Q: What does transition-state theory with Eckart tunneling on ωB97M-V//ωB97X-D3(BJ) give for the gas-phase ligand exchange B(CH3)3 + AlCl3 → BCl(CH3)2 + Al(CH3)Cl2 (remark: not checked against measurements)?
A: The log10 of the reaction efficiency k/k_coll at 100 °C in the high-pressure limit is -8.9, the log10 of the reaction efficiency k/k_coll at 200 °C in the high-pressure limit is -8.2, the log10 of the reaction efficiency k/k_coll at 300 °C in the high-pressure limit is -7.6 and the log10 of the reaction efficiency k/k_coll at 400 °C in the high-pressure limit is -7.2.

Task: estimate the transition-state theory with Eckart tunneling on ωB97M-V//ωB97X-D3(BJ) result for the gas-phase abstraction CoCl2 + SiH3 → CoCl + SiH3Cl (remark: not checked against measurements; in ωB97M-V at 300 °C it's limited by collisions, so only an upper bound; part of the path wasn't followed, so the barrier may be higher; overstated, as the saddle lies below the reactants).
Answer: log10 of the reaction efficiency k/k_coll at 100 °C in the high-pressure limit 0.0, log10 of the reaction efficiency k/k_coll at 200 °C in the high-pressure limit 0.0, log10 of the reaction efficiency k/k_coll at 300 °C in the high-pressure limit 0.0 and log10 of the reaction efficiency k/k_coll at 400 °C in the high-pressure limit 0.0

Task: estimate the transition-state theory with Eckart tunneling on ωB97M-V//ωB97X-D3(BJ) result for the gas-phase ligand exchange Cu(Me-amd) + AlCl3 → CuCl + Al(Me-amd)Cl2 (Me-amd: N,N'-dimethylacetamidinate) (remark: not checked against measurements; in ωB97M-V at 300 °C it's limited by collisions, so only an upper bound; overstated, as the saddle lies below the reactants; the pair may be trapped as a complex).
Answer: log10 of the reaction efficiency k/k_coll at 100 °C in the high-pressure limit 0.0, log10 of the reaction efficiency k/k_coll at 200 °C in the high-pressure limit 0.0, log10 of the reaction efficiency k/k_coll at 300 °C in the high-pressure limit 0.0 and log10 of the reaction efficiency k/k_coll at 400 °C in the high-pressure limit 0.0

Q: What does transition-state theory with Eckart tunneling on ωB97M-V//ωB97X-D3(BJ) give for the gas-phase protolysis Ru(C2H5)Cp(CO)2 + CH3OH → Ru(CH3O)Cp(CO)2 + C2H6 (remark: this method missed its lab check on rates)?
A: The log10 of the reaction efficiency k/k_coll at 100 °C in the high-pressure limit is -34.8, the log10 of the reaction efficiency k/k_coll at 200 °C in the high-pressure limit is -28.7, the log10 of the reaction efficiency k/k_coll at 300 °C in the high-pressure limit is -24.6 and the log10 of the reaction efficiency k/k_coll at 400 °C in the high-pressure limit is -21.8.

Q: What does transition-state theory with Eckart tunneling on ωB97M-V//ωB97X-D3(BJ) give for the gas-phase abstraction Ru(CH2CHCHCH2)(PhEt) + H → Ru(cyclo[C(CHCH3)CHCHCHCHCH])(CH2CHCHCH2) + H2 (PhEt: ethylbenzene) (remark: not checked against measurements)?
A: The log10 of the reaction efficiency k/k_coll at 100 °C in the high-pressure limit is -5.1, the log10 of the reaction efficiency k/k_coll at 200 °C in the high-pressure limit is -4.6, the log10 of the reaction efficiency k/k_coll at 300 °C in the high-pressure limit is -4.2 and the log10 of the reaction efficiency k/k_coll at 400 °C in the high-pressure limit is -3.9.

Task: estimate the transition-state theory with Eckart tunneling on ωB97M-V//ωB97X-D3(BJ) result for the gas-phase protolysis Pt(acac)2 + N2H4 → Pt(NH2NH)(acac) + Hacac (Hacac: acetylacetone (enol), acac: acetylacetonate) (remark: this method missed its lab check on rates).
Answer: log10 of the reaction efficiency k/k_coll at 100 °C in the high-pressure limit -15.5, log10 of the reaction efficiency k/k_coll at 200 °C in the high-pressure limit -13.3, log10 of the reaction efficiency k/k_coll at 300 °C in the high-pressure limit -11.8 and log10 of the reaction efficiency k/k_coll at 400 °C in the high-pressure limit -10.7

Q: What does transition-state theory with Eckart tunneling on ωB97M-V//ωB97X-D3(BJ) give for the gas-phase reaction MoOF4 + HI → MoOF3I + HF (remark: this method missed its lab check on rates; part of the path wasn't followed, so the barrier may be higher)?
A: The log10 of the reaction efficiency k/k_coll at 100 °C in the high-pressure limit is -12.2, the log10 of the reaction efficiency k/k_coll at 200 °C in the high-pressure limit is -10.4, the log10 of the reaction efficiency k/k_coll at 300 °C in the high-pressure limit is -9.2 and the log10 of the reaction efficiency k/k_coll at 400 °C in the high-pressure limit is -8.4.

Task: estimate the transition-state theory with Eckart tunneling on ωB97M-V//ωB97X-D3(BJ) result for the gas-phase reaction HCl + cyclo[CH2SiH2CH2SiH2] → CH3SiH2CH2SiH2Cl (second reactant: a molecular model of a carbosilane ring of two Si; surface modeled: a low-k organosilicate) (remark: not checked against measurements).
Answer: log10 of the reaction efficiency k/k_coll at 100 °C in the high-pressure limit -19.3, log10 of the reaction efficiency k/k_coll at 200 °C in the high-pressure limit -16.0, log10 of the reaction efficiency k/k_coll at 300 °C in the high-pressure limit -13.8 and log10 of the reaction efficiency k/k_coll at 400 °C in the high-pressure limit -12.2

Task: estimate the transition-state theory with Eckart tunneling on ωB97M-V//ωB97X-D3(BJ) result for the gas-phase reaction GeH4 + HI → GeH3I + H2 (remark: this method missed its lab check on rates).
Answer: log10 of the reaction efficiency k/k_coll at 100 °C in the high-pressure limit -25.8, log10 of the reaction efficiency k/k_coll at 200 °C in the high-pressure limit -20.9, log10 of the reaction efficiency k/k_coll at 300 °C in the high-pressure limit -17.6 and log10 of the reaction efficiency k/k_coll at 400 °C in the high-pressure limit -15.2

Task: estimate the transition-state theory on optB88-vdW//r2SCAN+rVV10 result for the reaction [C4H9O3P]H* + Hf(NMe2)4 → [C4H9O3P]Hf(NMe2)3* + HNMe2 (Hf(NMe2)4 = tetrakis(dimethylamido)hafnium) at a full inhibitor layer of butylphosphonic acid (bound by BuPO3H2 → PC4H10O3* + ½ H2; 5.6 per nm²) on clean TiN (100) facet (1.78 nm² supercell, gas pressure 10 Pa) (remark: not checked against measurements; from a constrained structure, not a true saddle; with estimated vibrations).
Answer: log10 of the reactive uptake coefficient at 250 °C -70.8

Task: estimate the transition-state theory with Eckart tunneling on ωB97M-V//ωB97X-D3(BJ) result for the SiHCl2 + CH3Cl abstraction channel of the gas-phase SiHCl3 + CH3 reaction.
Answer: log10 of the reaction efficiency k/k_coll at 100 °C in the high-pressure limit -22.6, log10 of the reaction efficiency k/k_coll at 200 °C in the high-pressure limit -18.5, log10 of the reaction efficiency k/k_coll at 300 °C in the high-pressure limit -15.9 and log10 of the reaction efficiency k/k_coll at 400 °C in the high-pressure limit -14.0

Q: What does transition-state theory on optB88-vdW//r2SCAN+rVV10 give for the reaction SiH2I2 → SiH2I* + I* at a full inhibitor layer of aniline (bound by aniline → C6H6N* + ½ H2; 2.0 per nm²), less one molecule per cell, on bare W(110) surface (1.48 nm² supercell, gas pressure 10 Pa) (remark: not checked against measurements; an upper limit; with estimated vibrations)?
A: The log10 of the reactive uptake coefficient at 400 °C is 0.0.

Q: What does transition-state theory with Eckart tunneling on ωB97M-V//ωB97X-D3(BJ) give for the formation of WO(N(CH3)2)Cl3 and SiH3Cl from WOCl4 and SiH3N(CH3)2 by gas-phase ligand exchange (remark: not checked against measurements)?
A: The log10 of the reaction efficiency k/k_coll at 100 °C in the high-pressure limit is -9.6, the log10 of the reaction efficiency k/k_coll at 200 °C in the high-pressure limit is -9.0, the log10 of the reaction efficiency k/k_coll at 300 °C in the high-pressure limit is -8.7 and the log10 of the reaction efficiency k/k_coll at 400 °C in the high-pressure limit is -8.4.

Q: What does transition-state theory with Eckart tunneling on ωB97M-V//ωB97X-D3(BJ) give for the gas-phase ligand-exchange reaction WCl6 + SiH3N(CH3)2 → W(N(CH3)2)Cl5 + SiH3Cl (remark: not checked against measurements; part of the path wasn't followed, so the barrier may be higher)?
A: The log10 of the reaction efficiency k/k_coll at 100 °C in the high-pressure limit is -18.7, the log10 of the reaction efficiency k/k_coll at 200 °C in the high-pressure limit is -16.2, the log10 of the reaction efficiency k/k_coll at 300 °C in the high-pressure limit is -14.5 and the log10 of the reaction efficiency k/k_coll at 400 °C in the high-pressure limit is -13.3.

Task: estimate the transition-state theory with Eckart tunneling on ωB97M-V//ωB97X-D3(BJ) result for the oxidative addition reaction MoBr4 + H2 → MoH2Br4 in the gas phase (remark: this method missed its lab check on rates; part of the path wasn't followed, so the barrier may be higher; needs a change of spin, so may be far slower; may be far slower at low pressure; a path in another spin may be far faster).
Answer: decadic logarithm of the fraction of reactive collisions for the singlet pathway in the infinite-pressure limit at 100 °C -30.2, decadic logarithm of the fraction of reactive collisions for the singlet pathway in the infinite-pressure limit at 200 °C -24.5, decadic logarithm of the fraction of reactive collisions for the singlet pathway in the infinite-pressure limit at 300 °C -20.8 and decadic logarithm of the fraction of reactive collisions for the singlet pathway in the infinite-pressure limit at 400 °C -18.2

Task: estimate the transition-state theory on optB88-vdW//r2SCAN+rVV10 result for the reaction O-H* + Ru(EtCp)2 → O-Ru(EtCp)* + EtCpH (Ru(EtCp)2 = bis(ethylcyclopentadienyl)ruthenium) at a full inhibitor layer of aniline (bound by aniline + OH* → C6H6N* + H2O; 4.2 per nm²), less one molecule per cell, on OH-terminated amorphous HfO2 (6.7 OH nm⁻²) (1.19 nm² supercell, gas pressure 10 Pa) (remark: not checked against measurements; no saddle was found; one patch of a glass that a learned potential made; the products lie above the transition state; with estimated vibrations).
Answer: log10 of the reactive uptake coefficient at 250 °C -13.1

Task: estimate the transition-state theory on optB88-vdW//r2SCAN+rVV10 result for the reaction HfCp(NMe2)3 → C11H22HfN3* + H* (by C-H scission; HfCp(NMe2)3 = (cyclopentadienyl)tris(dimethylamido)hafnium) at a full inhibitor layer of CF3COOH (bound by CF3COOH → C2O2F3* + ½ H2; 6.3 per nm²) on bare Ru(0001) surface (1.57 nm² supercell, gas pressure 10 Pa) (remark: not checked against measurements; from a constrained structure, not a true saddle; the inhibitors move aside, over an unknown barrier; with estimated vibrations).
Answer: log10 of the reactive uptake coefficient at 250 °C -52.3

Q: What does transition-state theory on r2SCAN+rVV10 give for the reaction [C5H7O2]* + Hf(OtBu)4 → OtBu* + [C5H7O2]Hf(OtBu)3 (Hf(OtBu)4 = tetrakis(tert-butoxo)hafnium) at a full inhibitor layer of acetylacetone (enol) (bound by Hacac + NH2* → C5H7O2* + NH3; 3.4 per nm²) on a-Si3N4 slab terminated by NH2 (4.3 nm⁻²) and NH (4.3 nm⁻²) (1.16 nm² supercell, gas pressure 10 Pa) (remark: not checked against measurements; from a constrained structure, not a true saddle; its edge-sharing tetrahedra may be unusually reactive; one patch of a glass that a learned potential made; the slab has a lower form; with estimated vibrations)?
A: The log10 of the reactive uptake coefficient at 250 °C is -69.9.

Q: What does transition-state theory with Eckart tunneling on ωB97M-V//ωB97X-D3(BJ) give for the gas-phase reaction C6H5NH2 + SiH(NH2)3 → H2 + Si(NH2)3(NHC6H5) (second reactant: a molecular model of a hydride on nitride; surface modeled: silicon nitride) (remark: not checked against measurements)?
A: The log10 of the reaction efficiency k/k_coll at 100 °C in the high-pressure limit is -25.4, the log10 of the reaction efficiency k/k_coll at 200 °C in the high-pressure limit is -21.7, the log10 of the reaction efficiency k/k_coll at 300 °C in the high-pressure limit is -19.1 and the log10 of the reaction efficiency k/k_coll at 400 °C in the high-pressure limit is -17.3.

Q: What does transition-state theory with Eckart tunneling on ωB97M-V//ωB97X-D3(BJ) give for the gas-phase ligand exchange Ru(CH3)Cp(CO)2 + Si2H6 → RuHCp(CO)2 + CH3SiH2SiH3 (remark: not checked against measurements; part of the path wasn't followed, so the barrier may be higher)?
A: The log10 of the reaction efficiency k/k_coll at 100 °C in the high-pressure limit is -31.1, the log10 of the reaction efficiency k/k_coll at 200 °C in the high-pressure limit is -25.7, the log10 of the reaction efficiency k/k_coll at 300 °C in the high-pressure limit is -22.2 and the log10 of the reaction efficiency k/k_coll at 400 °C in the high-pressure limit is -19.7.

Q: What does transition-state theory with Eckart tunneling on ωB97M-V//ωB97X-D3(BJ) give for the gas-phase protolysis CoCp(CO)2 + HI → CoI(CO)2 + CpH (remark: this method missed its lab check on rates; needs a change of spin, so may be far slower)?
A: The log10 of the per-collision reaction probability at 100 °C for the triplet pathway in the high-pressure limit is -11.0, the log10 of the per-collision reaction probability at 200 °C for the triplet pathway in the high-pressure limit is -9.3, the log10 of the per-collision reaction probability at 300 °C for the triplet pathway in the high-pressure limit is -8.2 and the log10 of the per-collision reaction probability at 400 °C for the triplet pathway in the high-pressure limit is -7.4.

Q: What does transition-state theory with Eckart tunneling on ωB97M-V//ωB97X-D3(BJ) give for the gas-phase oxidative addition Rh(EtCp) + NH3 → RhH(EtCp)(NH2) (remark: this method missed its lab check on rates; needs a change of spin, so may be far slower; may be far slower at low pressure)?
A: The log10 of the per-collision reaction probability at 100 °C for the triplet pathway in the high-pressure limit is -8.1, the log10 of the per-collision reaction probability at 200 °C for the triplet pathway in the high-pressure limit is -7.4, the log10 of the per-collision reaction probability at 300 °C for the triplet pathway in the high-pressure limit is -6.8 and the log10 of the per-collision reaction probability at 400 °C for the triplet pathway in the high-pressure limit is -6.5.

Q: What does transition-state theory on r2SCAN+rVV10 give for the reaction C3H9OSi* + H2 → C3H10OSi + H* at a full inhibitor layer of (dimethylamino)trimethylsilane (bound by SiMe3(NMe2) + H* → SiC3H9* + C2H7N; 3.4 per nm²) on OH-terminated amorphous TiO2 (4.1 OH nm⁻²) (1.46 nm² supercell, gas pressure 10 Pa) (remark: this method missed its lab check on layers' densities and losses; one patch of a glass that a learned potential made)?
A: The log10 of the reactive uptake coefficient at 250 °C is -19.0.

Task: estimate the transition-state theory with Eckart tunneling on ωB97M-V//ωB97X-D3(BJ) result for the gas-phase reaction WOF4 + HCl → WOClF3 + HF (remark: this method missed its lab check on rates).
Answer: log10 of the reaction efficiency k/k_coll at 100 °C in the high-pressure limit -10.9, log10 of the reaction efficiency k/k_coll at 200 °C in the high-pressure limit -9.4, log10 of the reaction efficiency k/k_coll at 300 °C in the high-pressure limit -8.4 and log10 of the reaction efficiency k/k_coll at 400 °C in the high-pressure limit -7.7